crystal  case  method  remark  closest Ta-Ni approach [Å]  closest Ta-Al approach [Å]  net atomic charge of the Ta solute from Bader analysis [e]  increase in normal expansion over the pure, solute-free grain boundary [Å]
symmetric Σ9 (221)[11̄0] tilt boundary with Ta-for-Al substitution in NiAl (CsCl prototype)  4.06 solute atoms/nm²  r2SCAN meta-GGA  a lower structure may exist  2.46  2.75  1.02  0.02